Relaxed structures from a DFT study of a neutral Sb atom on N's site in clean AlN(000-1)-2×2 with Al adatoms

They can include metastable forms and reference structures, such as a clean host or a free molecule. Learned potentials proposed many of the starting structures, and made any amorphous part.

A slab (Al63H18N62Sb), relaxed in r2SCAN+rVV10 with the first 45 atoms held:
144
Lattice="10.7519 0 0 -5.3759 9.3114 0 0 0 27.5" pbc="T T F"
H 3.158 0.852 6
H 8.435 2.309 6
H -0.841 3.047 6
H -2.218 3.955 6
H 3.059 5.413 6
H 4.535 6.151 6
H 3.158 7.059 6
H -2.317 8.517 6
H -0.841 9.255 6
N 3.584 0 6.337
N -1.792 3.104 6.337
N 3.584 6.208 6.337
H 8.96 0 6.707
H 0.896 1.552 6.707
H 6.272 1.552 6.707
H 3.584 3.104 6.707
H 0.896 4.656 6.707
H 6.272 4.656 6.707
H -1.792 6.208 6.707
H -4.48 7.76 6.707
H 0.896 7.76 6.707
Al 3.584 0 8.287
Al 8.96 0 8.287
Al 0.896 1.552 8.287
Al 6.272 1.552 8.287
Al -1.792 3.104 8.287
Al 3.584 3.104 8.287
Al 0.896 4.656 8.287
Al 6.272 4.656 8.287
Al -1.792 6.208 8.287
Al 3.584 6.208 8.287
Al -4.48 7.76 8.287
Al 0.896 7.76 8.287
N 1.792 0 8.875
N 7.168 0 8.875
N -0.896 1.552 8.875
N 4.48 1.552 8.875
N 1.792 3.104 8.875
N 7.168 3.104 8.875
N -0.896 4.656 8.875
N 4.48 4.656 8.875
N -3.584 6.208 8.875
N 1.792 6.208 8.875
N -0.896 7.76 8.875
N 4.48 7.76 8.875
Al 1.796 0.001 10.76
Al 7.166 0.002 10.751
Al -0.897 1.556 10.76
Al 4.477 1.552 10.766
Al 1.793 3.105 10.75
Al 7.17 3.102 10.761
Al -0.895 4.654 10.766
Al 4.474 4.656 10.761
Al -3.581 6.207 10.751
Al 1.795 6.203 10.761
Al -0.899 7.761 10.761
Al 4.478 7.756 10.767
N 3.584 0.001 11.383
N 8.959 0.005 11.367
N 0.898 1.555 11.372
N 6.269 1.554 11.379
N -1.791 3.104 11.383
N 3.579 3.105 11.385
N 0.9 4.652 11.385
N 6.268 4.654 11.361
N -1.788 6.206 11.379
N 3.581 6.202 11.386
N -4.475 7.762 11.367
N 0.896 7.755 11.361
Al 8.957 0.005 13.246
Al 0.899 1.558 13.249
Al 6.269 4.651 13.234
Al -4.475 7.759 13.246
Al 0.894 7.754 13.234
Al 3.585 0.007 13.268
Al 6.266 1.557 13.264
Al -1.786 3.108 13.268
Al 3.576 3.105 13.27
Al 0.901 4.649 13.27
Al -1.784 6.205 13.264
Al 3.579 6.199 13.273
N 4.482 7.762 13.821
N 1.784 0.012 13.871
N -0.882 1.551 13.871
N 4.472 1.564 13.877
N 1.786 3.093 13.926
N 7.167 3.117 13.866
N 4.492 4.643 13.888
N -0.881 4.655 13.877
N 1.775 6.212 13.888
N 7.163 6.192 13.853
N -0.884 7.765 13.866
N 1.781 9.3 13.853
Al 7.17 3.123 15.747
Al 7.166 6.183 15.73
Al -0.88 7.771 15.747
Al 4.484 7.767 15.681
Al 1.772 9.297 15.73
Al 1.789 0.001 15.75
Al -0.894 1.55 15.75
Al 4.465 1.575 15.761
Al 1.788 3.096 15.831
Al 4.496 4.644 15.777
Al -0.869 4.654 15.761
Al 1.774 6.216 15.777
N 3.588 6.215 16.247
N 3.577 0 16.304
N 6.282 1.559 16.284
N -1.788 3.098 16.304
N -1.791 6.22 16.284
N 6.278 7.744 16.275
N 3.567 9.309 16.275
N 3.568 3.127 16.432
N 0.924 4.653 16.432
N 0.882 1.527 16.528
N 6.286 4.654 16.494
N 0.888 7.771 16.494
Al 6.177 1.555 18.13
Al -1.742 6.127 18.13
Al 3.66 6.339 18.068
Al 6.174 7.701 18.127
Al 3.582 9.197 18.127
Al 3.635 0.101 18.158
Al -1.73 3.198 18.158
Al 3.72 3.069 18.342
Al 0.798 4.756 18.342
Al 0.757 1.312 18.453
Al 6.309 4.669 18.478
Al 0.889 7.798 18.478
N 4.516 1.531 18.724
N -0.932 4.677 18.724
N 4.493 7.783 18.689
N 7.209 0.11 18.903
N 9.666 1.511 18.868
N 7.23 2.999 18.904
N 4.424 4.777 18.902
N 1.925 6.22 18.902
N -3.509 6.299 18.903
N -1.018 7.761 18.904
N -3.525 9.126 18.868
Al 8.036 1.546 19.725
Al -2.679 7.732 19.725
Al 2.906 5.034 19.971
Sb 1.691 2.928 20.394

A slab (Al63H18N62Sb), relaxed in r2SCAN+rVV10 with the first 45 atoms held:
144
Lattice="10.7519 0 0 -5.3759 9.3114 0 0 0 27.5" pbc="T T F"
H 3.158 0.852 6
H 8.435 2.309 6
H -0.841 3.047 6
H -2.218 3.955 6
H 3.059 5.413 6
H 4.535 6.151 6
H 3.158 7.059 6
H -2.317 8.517 6
H -0.841 9.255 6
N 3.584 0 6.337
N -1.792 3.104 6.337
N 3.584 6.208 6.337
H 8.96 0 6.707
H 0.896 1.552 6.707
H 6.272 1.552 6.707
H 3.584 3.104 6.707
H 0.896 4.656 6.707
H 6.272 4.656 6.707
H -1.792 6.208 6.707
H -4.48 7.76 6.707
H 0.896 7.76 6.707
Al 3.584 0 8.287
Al 8.96 0 8.287
Al 0.896 1.552 8.287
Al 6.272 1.552 8.287
Al -1.792 3.104 8.287
Al 3.584 3.104 8.287
Al 0.896 4.656 8.287
Al 6.272 4.656 8.287
Al -1.792 6.208 8.287
Al 3.584 6.208 8.287
Al -4.48 7.76 8.287
Al 0.896 7.76 8.287
N 1.792 0 8.875
N 7.168 0 8.875
N -0.896 1.552 8.875
N 4.48 1.552 8.875
N 1.792 3.104 8.875
N 7.168 3.104 8.875
N -0.896 4.656 8.875
N 4.48 4.656 8.875
N -3.584 6.208 8.875
N 1.792 6.208 8.875
N -0.896 7.76 8.875
N 4.48 7.76 8.875
Al 7.169 0 10.75
Al 1.792 3.105 10.75
Al 4.479 1.55 10.764
Al 9.853 1.553 10.763
Al 7.171 3.103 10.759
Al -0.897 4.654 10.768
Al 4.478 4.658 10.759
Al -3.583 6.209 10.754
Al 1.795 6.206 10.763
Al -0.898 7.76 10.758
Al 4.479 7.758 10.768
Al -3.582 9.31 10.759
N 8.957 0.002 11.379
N 0.898 1.551 11.367
N 6.275 1.553 11.374
N 3.583 3.107 11.374
N 8.956 3.102 11.383
N 0.899 4.654 11.379
N 6.27 4.653 11.367
N -1.791 6.212 11.379
N 3.584 6.204 11.383
N -4.477 7.763 11.379
N 0.894 7.76 11.367
N -1.794 9.309 11.377
Al 0.901 1.552 13.243
Al 6.269 4.651 13.243
Al 0.893 7.764 13.243
Al 8.958 0.001 13.265
Al 6.278 1.552 13.252
Al 3.581 3.109 13.252
Al 8.958 3.103 13.268
Al 0.898 4.655 13.265
Al -1.792 6.21 13.265
Al 3.584 6.205 13.268
Al -4.478 7.76 13.265
Al -1.795 9.306 13.255
N 4.48 1.552 13.835
N 1.794 0.012 13.888
N -0.879 1.552 13.866
N 1.794 3.092 13.887
N 7.156 3.108 13.888
N 4.49 4.648 13.888
N -0.896 4.656 13.85
N 1.783 6.222 13.866
N 7.159 6.193 13.865
N -0.886 7.767 13.888
N 4.48 7.76 13.85
N 1.78 9.307 13.887
Al -0.88 1.552 15.75
Al 4.48 1.552 15.683
Al -0.896 4.656 15.726
Al 1.784 6.221 15.75
Al 7.16 6.194 15.749
Al 4.48 7.76 15.726
Al 1.776 0.019 15.777
Al 1.776 3.084 15.777
Al 7.159 3.127 15.778
Al 4.505 4.66 15.777
Al -0.871 7.755 15.777
Al 1.783 9.288 15.777
N 3.602 0.032 16.343
N 8.959 0.011 16.298
N 6.235 1.552 16.344
N 3.602 3.072 16.344
N 8.959 3.092 16.298
N 0.906 4.661 16.298
N -1.802 6.214 16.298
N 3.575 6.201 16.298
N -4.47 7.754 16.298
N 0.886 1.552 16.508
N 6.277 4.664 16.508
N 0.901 7.751 16.508
Al 3.608 0.042 18.184
Al 6.223 1.552 18.185
Al 3.608 3.062 18.185
Al -1.726 3.187 18.162
Al 0.791 4.671 18.162
Al -1.753 6.109 18.162
Al 3.623 6.306 18.162
Al 6.167 7.744 18.162
Al 3.65 9.228 18.162
Al 0.872 1.552 18.504
Al 6.284 4.677 18.504
Al 0.908 7.738 18.504
N -0.896 4.656 18.709
N 4.48 7.759 18.709
N 7.253 0.089 18.871
N 9.714 1.552 18.944
N 7.254 3.015 18.871
N 1.826 3.222 18.871
N 4.36 4.685 18.871
N 1.863 6.084 18.944
N -3.513 6.331 18.944
N -1.016 7.73 18.871
N -3.55 9.193 18.871
Al 8.021 1.552 19.793
Al 2.709 4.619 19.793
Al -2.667 7.797 19.793
Sb 4.48 1.552 20.316

A slab (Al63H18N62Sb), relaxed in r2SCAN+rVV10 with the first 45 atoms held:
144
Lattice="10.7519 0 0 -5.3759 9.3114 0 0 0 27.5" pbc="T T F"
H 3.158 0.852 6
H 8.435 2.309 6
H -0.841 3.047 6
H -2.218 3.955 6
H 3.059 5.413 6
H 4.535 6.151 6
H 3.158 7.059 6
H -2.317 8.517 6
H -0.841 9.255 6
N 3.584 0 6.337
N -1.792 3.104 6.337
N 3.584 6.208 6.337
H 8.96 0 6.707
H 0.896 1.552 6.707
H 6.272 1.552 6.707
H 3.584 3.104 6.707
H 0.896 4.656 6.707
H 6.272 4.656 6.707
H -1.792 6.208 6.707
H -4.48 7.76 6.707
H 0.896 7.76 6.707
Al 3.584 0 8.287
Al 8.96 0 8.287
Al 0.896 1.552 8.287
Al 6.272 1.552 8.287
Al -1.792 3.104 8.287
Al 3.584 3.104 8.287
Al 0.896 4.656 8.287
Al 6.272 4.656 8.287
Al -1.792 6.208 8.287
Al 3.584 6.208 8.287
Al -4.48 7.76 8.287
Al 0.896 7.76 8.287
N 1.792 0 8.875
N 7.168 0 8.875
N -0.896 1.552 8.875
N 4.48 1.552 8.875
N 1.792 3.104 8.875
N 7.168 3.104 8.875
N -0.896 4.656 8.875
N 4.48 4.656 8.875
N -3.584 6.208 8.875
N 1.792 6.208 8.875
N -0.896 7.76 8.875
N 4.48 7.76 8.875
Al 1.794 0 10.768
Al 7.164 0.002 10.751
Al -0.896 1.554 10.768
Al 4.485 1.55 10.76
Al 1.792 3.103 10.759
Al 7.165 3.102 10.76
Al -0.9 4.659 10.76
Al 4.479 4.662 10.76
Al -3.58 6.205 10.751
Al 1.798 6.21 10.76
Al -0.897 7.756 10.759
Al 4.476 7.753 10.76
N 0.895 1.551 11.395
N 6.273 1.553 11.39
N 3.594 3.106 11.367
N 8.954 3.11 11.37
N 0.893 4.665 11.367
N 6.271 4.655 11.369
N -1.791 6.209 11.39
N 3.583 6.207 11.394
N 0.895 7.758 11.369
N 6.269 7.752 11.367
N -1.784 9.309 11.37
N 3.579 9.305 11.367
Al 3.612 3.112 13.242
Al 8.939 3.124 13.245
Al 0.889 4.684 13.242
Al 6.272 4.656 13.245
Al 6.265 7.731 13.242
Al 0.896 7.759 13.245
Al -1.764 9.303 13.245
Al 3.563 9.291 13.242
Al 0.896 1.552 13.29
Al 6.263 1.552 13.283
Al -1.788 6.2 13.283
Al 3.588 6.215 13.286
N 9.815 1.552 13.83
N 1.812 3.139 13.829
N -3.564 9.276 13.83
N 4.463 1.552 13.882
N 7.15 3.116 13.893
N -0.887 4.641 13.882
N 4.499 4.664 13.893
N 1.79 6.229 13.893
N 7.166 6.186 13.892
N -0.876 7.75 13.893
N 4.489 7.774 13.882
N 1.775 9.299 13.892
Al 9.521 1.552 15.657
Al 1.959 3.394 15.656
Al -3.417 9.021 15.657
Al 4.444 1.552 15.78
Al 7.089 3.135 15.795
Al -0.878 4.625 15.781
Al 4.547 4.708 15.795
Al 7.18 6.124 15.794
Al 1.804 6.291 15.795
Al -0.83 7.707 15.795
Al 4.498 7.791 15.781
Al 1.713 9.28 15.794
N 6.246 1.552 16.325
N -1.779 6.185 16.325
N 3.597 6.23 16.325
N 8.854 3.123 16.37
N 3.654 3.186 16.37
N 0.933 4.757 16.37
N 6.309 7.657 16.37
N -1.722 9.229 16.37
N 3.477 9.292 16.37
N 6.272 4.656 16.55
N 0.896 7.76 16.549
Sb 0.896 1.552 16.872
Al 6.133 1.552 18.184
Al -1.722 6.087 18.184
Al 3.653 6.328 18.183
Al 3.588 0.07 18.268
Al 3.588 3.033 18.268
Al -1.733 3.142 18.268
Al 0.833 4.624 18.268
Al 6.209 7.791 18.268
Al 3.642 9.273 18.268
Al 6.272 4.656 18.541
Al 0.896 7.759 18.54
N 4.442 1.552 18.743
N -0.877 4.623 18.742
N 4.499 7.792 18.742
N 7.188 0.116 18.961
N 7.188 2.987 18.961
N 4.369 4.696 18.961
N 1.883 6.132 18.961
N -3.493 6.283 18.961
N -1.007 7.719 18.961
Al 0.896 1.552 19.332
N 9.67 1.552 19.314
N 1.885 3.265 19.314
N -3.491 9.15 19.314
Al 7.922 1.552 19.896
Al 2.759 4.778 19.896
Al -2.617 7.637 19.896

A slab (Al63H18N62Sb), relaxed in r2SCAN+rVV10 with the first 45 atoms held:
144
Lattice="10.7519 0 0 -5.3759 9.3114 0 0 0 27.5" pbc="T T F"
H 3.158 0.852 6
H 8.435 2.309 6
H -0.841 3.047 6
H -2.218 3.955 6
H 3.059 5.413 6
H 4.535 6.151 6
H 3.158 7.059 6
H -2.317 8.517 6
H -0.841 9.255 6
N 3.584 0 6.337
N -1.792 3.104 6.337
N 3.584 6.208 6.337
H 8.96 0 6.707
H 0.896 1.552 6.707
H 6.272 1.552 6.707
H 3.584 3.104 6.707
H 0.896 4.656 6.707
H 6.272 4.656 6.707
H -1.792 6.208 6.707
H -4.48 7.76 6.707
H 0.896 7.76 6.707
Al 3.584 0 8.287
Al 8.96 0 8.287
Al 0.896 1.552 8.287
Al 6.272 1.552 8.287
Al -1.792 3.104 8.287
Al 3.584 3.104 8.287
Al 0.896 4.656 8.287
Al 6.272 4.656 8.287
Al -1.792 6.208 8.287
Al 3.584 6.208 8.287
Al -4.48 7.76 8.287
Al 0.896 7.76 8.287
N 1.792 0 8.875
N 7.168 0 8.875
N -0.896 1.552 8.875
N 4.48 1.552 8.875
N 1.792 3.104 8.875
N 7.168 3.104 8.875
N -0.896 4.656 8.875
N 4.48 4.656 8.875
N -3.584 6.208 8.875
N 1.792 6.208 8.875
N -0.896 7.76 8.875
N 4.48 7.76 8.875
Al 9.824 1.543 10.744
Al 4.5 4.677 10.746
Al 1.801 6.235 10.746
Al -3.576 9.279 10.744
Al 7.168 0.002 10.757
Al 4.502 1.533 10.751
Al 1.791 3.102 10.799
Al 7.179 3.103 10.773
Al -0.923 4.665 10.751
Al -3.583 6.209 10.757
Al 4.474 7.749 10.78
Al -0.902 7.769 10.773
N 0.859 1.487 11.3
N 3.652 3.107 11.319
N 0.865 4.716 11.319
N 3.578 0.008 11.402
N 6.293 1.554 11.402
N -1.782 3.103 11.402
N 6.288 4.655 11.393
N -1.801 6.227 11.402
N 3.577 6.195 11.411
N 6.265 7.744 11.401
N 0.888 7.774 11.393
N 3.574 9.297 11.401
Al 0.698 1.209 13.131
Al 3.963 3.111 13.159
Al 0.713 4.988 13.159
Al 3.566 0.031 13.303
Al 6.358 1.541 13.304
Al -1.756 3.104 13.303
Al 6.356 4.671 13.286
Al 3.566 6.176 13.317
Al -1.845 6.277 13.304
Al 6.247 7.678 13.303
Al 0.867 7.84 13.286
Al 3.526 9.249 13.303
N 4.597 1.518 13.899
N 9.772 1.468 13.921
N 7.201 3.117 13.928
N -0.984 4.74 13.9
N 4.611 4.693 13.94
N 7.165 6.198 13.945
N 1.758 6.34 13.94
N 4.464 7.731 13.904
N -0.901 7.795 13.928
N -3.615 9.196 13.921
N 1.785 9.304 13.945
Sb 1.778 3.08 14.083
Al 1.771 0.034 15.835
Al -0.856 1.55 15.835
Al 4.485 1.586 15.789
Al 7.185 3.129 15.833
Al -0.869 4.677 15.789
Al 7.168 6.205 15.837
Al -0.883 7.787 15.833
Al 4.48 7.759 15.794
Al 1.789 9.31 15.837
Al 4.515 4.649 15.852
Al 1.768 6.235 15.852
N 3.574 0.032 16.387
N 8.961 0.009 16.388
N 6.287 1.567 16.384
N -1.759 3.111 16.387
N -1.786 6.229 16.384
N 3.577 6.196 16.387
N -4.472 7.765 16.388
Al 1.793 3.105 16.479
N 3.68 3.122 16.569
N 0.864 4.748 16.569
N 6.298 4.668 16.595
N 0.893 7.788 16.595
N 0.853 1.477 16.786
Al 6.172 1.545 18.239
Al -1.748 6.117 18.239
Al 3.636 0.1 18.265
Al -1.732 3.199 18.265
Al 3.646 6.315 18.254
Al 6.173 7.773 18.251
Al 3.645 9.233 18.251
Al 3.754 3.002 18.402
Al 0.723 4.752 18.402
Al 6.299 4.67 18.591
Al 0.895 7.79 18.591
Al 0.866 1.5 18.718
N 4.488 7.773 18.81
N 4.522 1.499 18.918
N -0.963 4.666 18.918
N 7.238 0.112 19
N 7.222 2.996 18.994
N 1.866 3.233 19
N -3.522 6.324 19
N -1.016 7.753 18.994
N 9.716 1.558 19.076
N 4.385 4.684 19.077
N 1.864 6.14 19.077
N -3.509 9.194 19.076
Al 8.037 1.558 19.845
Al -2.669 7.74 19.845
Al 2.712 4.697 19.861

A slab (Al63H18N62Sb), relaxed in r2SCAN+rVV10 with the first 45 atoms held:
144
Lattice="10.7519 0 0 -5.3759 9.3114 0 0 0 27.5" pbc="T T F"
H 3.158 0.852 6
H 8.435 2.309 6
H -0.841 3.047 6
H -2.218 3.955 6
H 3.059 5.413 6
H 4.535 6.151 6
H 3.158 7.059 6
H -2.317 8.517 6
H -0.841 9.255 6
N 3.584 0 6.337
N -1.792 3.104 6.337
N 3.584 6.208 6.337
H 8.96 0 6.707
H 0.896 1.552 6.707
H 6.272 1.552 6.707
H 3.584 3.104 6.707
H 0.896 4.656 6.707
H 6.272 4.656 6.707
H -1.792 6.208 6.707
H -4.48 7.76 6.707
H 0.896 7.76 6.707
Al 3.584 0 8.287
Al 8.96 0 8.287
Al 0.896 1.552 8.287
Al 6.272 1.552 8.287
Al -1.792 3.104 8.287
Al 3.584 3.104 8.287
Al 0.896 4.656 8.287
Al 6.272 4.656 8.287
Al -1.792 6.208 8.287
Al 3.584 6.208 8.287
Al -4.48 7.76 8.287
Al 0.896 7.76 8.287
N 1.792 0 8.875
N 7.168 0 8.875
N -0.896 1.552 8.875
N 4.48 1.552 8.875
N 1.792 3.104 8.875
N 7.168 3.104 8.875
N -0.896 4.656 8.875
N 4.48 4.656 8.875
N -3.584 6.208 8.875
N 1.792 6.208 8.875
N -0.896 7.76 8.875
N 4.48 7.76 8.875
Al 1.765 3.115 10.738
Al 7.194 3.122 10.746
Al 4.483 4.687 10.746
Al -0.893 7.732 10.746
Al -3.609 9.3 10.746
Al 1.815 9.294 10.738
Al -0.889 1.554 10.772
Al 4.479 1.55 10.817
Al -0.897 4.654 10.772
Al 1.79 6.214 10.772
Al 7.164 6.201 10.763
Al 4.479 7.758 10.772
N 6.342 1.553 11.32
N 3.55 3.165 11.32
N -1.827 9.25 11.324
N 8.978 0.002 11.401
N 0.906 1.551 11.387
N -1.774 3.102 11.405
N 6.266 4.646 11.387
N 0.889 4.673 11.401
N -1.802 6.193 11.401
N 3.573 6.222 11.405
N 6.264 7.744 11.401
N 0.89 7.768 11.387
Al 6.664 1.552 13.161
Al 3.388 3.443 13.161
Al -1.988 8.972 13.165
Al 0.928 1.552 13.28
Al -1.708 3.118 13.307
Al 6.256 4.628 13.28
Al 0.842 4.722 13.303
Al -1.822 6.127 13.303
Al 3.554 6.287 13.307
Al 6.218 7.694 13.303
Al 0.88 7.787 13.28
Al 3.668 9.297 13.303
N -0.849 1.552 13.928
N 1.689 3.175 13.92
N 7.281 3.157 13.921
N -0.896 4.656 13.925
N 4.469 4.78 13.921
N 1.768 6.248 13.928
N 7.145 6.167 13.927
N -0.907 7.634 13.921
N 4.48 7.76 13.925
N -3.687 9.24 13.921
N 1.905 9.258 13.92
Sb 4.48 1.552 14.071
Al 7.177 0 15.831
Al -0.862 1.552 15.836
Al 1.787 3.112 15.831
Al 7.177 3.104 15.832
Al -0.896 4.656 15.807
Al 4.475 4.664 15.832
Al 1.775 6.237 15.836
Al 7.151 6.178 15.835
Al -0.901 7.751 15.832
Al 4.48 7.759 15.807
Al -3.589 9.303 15.832
N 8.975 0.007 16.395
N -1.776 3.096 16.395
N 0.895 4.673 16.395
N -1.807 6.198 16.395
N 3.569 6.217 16.395
N 6.271 7.742 16.395
Al 4.48 1.552 16.486
N 6.396 1.552 16.519
N 3.522 3.211 16.519
N -1.854 9.204 16.519
N 0.92 1.552 16.591
N 6.26 4.634 16.591
N 0.884 7.781 16.591
Al 3.584 -0.001 18.347
Al 6.272 1.552 18.347
Al 3.584 3.104 18.347
Al -1.731 3.191 18.257
Al 0.79 4.664 18.257
Al -1.747 6.111 18.257
Al 3.629 6.304 18.257
Al 6.166 7.75 18.257
Al 3.644 9.224 18.257
N 4.48 1.552 18.54
Al 0.902 1.552 18.616
Al 6.269 4.65 18.616
Al 0.893 7.765 18.616
N -0.896 4.655 18.818
N 4.48 7.759 18.818
N 9.755 1.552 19.01
N 1.842 6.12 19.01
N -3.534 6.295 19.01
N 7.255 0.106 19.095
N 7.255 2.997 19.095
N 1.84 3.232 19.095
N 4.344 4.678 19.095
N -1.032 7.737 19.095
N -3.536 9.182 19.095
Al 8.14 1.552 19.924
Al 2.65 4.722 19.924
Al -2.726 7.693 19.924

A slab (Al63H18N62Sb), relaxed in r2SCAN+rVV10 with the first 45 atoms held:
144
Lattice="10.7519 0 0 -5.3759 9.3114 0 0 0 27.5" pbc="T T F"
H 3.158 0.852 6
H 8.435 2.309 6
H -0.841 3.047 6
H -2.218 3.955 6
H 3.059 5.413 6
H 4.535 6.151 6
H 3.158 7.059 6
H -2.317 8.517 6
H -0.841 9.255 6
N 3.584 0 6.337
N -1.792 3.104 6.337
N 3.584 6.208 6.337
H 8.96 0 6.707
H 0.896 1.552 6.707
H 6.272 1.552 6.707
H 3.584 3.104 6.707
H 0.896 4.656 6.707
H 6.272 4.656 6.707
H -1.792 6.208 6.707
H -4.48 7.76 6.707
H 0.896 7.76 6.707
Al 3.584 0 8.287
Al 8.96 0 8.287
Al 0.896 1.552 8.287
Al 6.272 1.552 8.287
Al -1.792 3.104 8.287
Al 3.584 3.104 8.287
Al 0.896 4.656 8.287
Al 6.272 4.656 8.287
Al -1.792 6.208 8.287
Al 3.584 6.208 8.287
Al -4.48 7.76 8.287
Al 0.896 7.76 8.287
N 1.792 0 8.875
N 7.168 0 8.875
N -0.896 1.552 8.875
N 4.48 1.552 8.875
N 1.792 3.104 8.875
N 7.168 3.104 8.875
N -0.896 4.656 8.875
N 4.48 4.656 8.875
N -3.584 6.208 8.875
N 1.792 6.208 8.875
N -0.896 7.76 8.875
N 4.48 7.76 8.875
Al 1.762 3.114 10.736
Al 7.192 3.122 10.75
Al 4.486 4.689 10.745
Al -3.609 9.301 10.75
Al 1.813 9.291 10.742
Al -0.89 1.552 10.772
Al 4.476 1.556 10.802
Al -0.896 4.653 10.771
Al 1.792 6.211 10.772
Al 7.166 6.201 10.762
Al -0.89 7.733 10.751
Al 4.479 7.757 10.771
N 6.328 1.552 11.341
N 3.551 3.163 11.311
N -1.819 9.262 11.347
N 8.976 0.001 11.398
N 0.905 1.549 11.381
N -1.776 3.1 11.401
N 6.269 4.646 11.381
N 0.889 4.671 11.398
N -1.799 6.195 11.398
N 3.575 6.22 11.402
N 6.267 7.744 11.398
N 0.892 7.765 11.384
Al 3.378 3.462 13.145
Al 6.699 1.555 13.18
Al -2.009 8.942 13.185
Al 0.924 1.545 13.275
Al -1.698 3.117 13.306
Al 6.263 4.628 13.275
Al 0.843 4.716 13.305
Al -1.815 6.119 13.303
Al 3.557 6.284 13.308
Al 6.213 7.685 13.303
Al 0.887 7.775 13.278
Al 3.672 9.287 13.303
N -0.852 1.544 13.916
N 1.691 3.164 13.903
N 7.29 3.159 13.914
N -0.89 4.651 13.924
N 4.478 4.774 13.904
N 1.773 6.239 13.919
N 7.152 6.166 13.914
N -0.899 7.631 13.914
N 4.481 7.753 13.924
N -3.694 9.233 13.915
N 1.904 9.251 13.912
Sb 4.476 1.561 14.038
Al -0.855 1.532 15.829
Al 1.783 3.092 15.819
Al 7.193 3.1 15.827
Al -0.878 4.639 15.818
Al 4.493 4.657 15.82
Al 1.785 6.217 15.84
Al 7.163 6.162 15.829
Al -0.885 7.728 15.829
Al 4.484 7.735 15.818
Al -3.594 9.286 15.828
Al 1.812 9.285 15.828
N -1.767 3.075 16.381
N 3.555 3.151 16.431
N 0.911 4.651 16.38
N -1.796 6.184 16.382
N 3.578 6.191 16.379
N 6.282 7.722 16.381
N 3.604 9.302 16.382
Al 4.5 1.513 16.522
N 6.393 1.536 16.48
N -1.841 9.195 16.483
N 0.924 1.528 16.561
N 6.277 4.619 16.56
N 0.892 7.765 16.572
Al -1.708 3.173 18.246
Al -1.727 6.083 18.248
Al 6.168 7.721 18.247
Al 3.656 9.192 18.247
Al 6.284 1.534 18.33
Al 3.577 3.114 18.321
Al 0.845 4.64 18.268
Al 3.62 6.243 18.268
Al -1.784 9.291 18.332
N 4.486 1.539 18.498
Al 0.925 1.552 18.606
Al 6.255 4.629 18.605
Al 0.922 7.713 18.621
N -0.866 4.633 18.783
N 4.482 7.722 18.783
N 9.768 1.525 18.993
N 1.854 3.197 19.031
N 4.366 4.647 19.031
N 1.86 6.087 18.988
N -3.519 6.268 18.994
N 7.264 0.087 19.074
N 7.272 2.975 19.07
N -1.021 7.718 19.076
N -3.527 9.156 19.071
Al 8.153 1.53 19.886
Al -2.716 7.67 19.887
Al 2.666 4.692 20.101
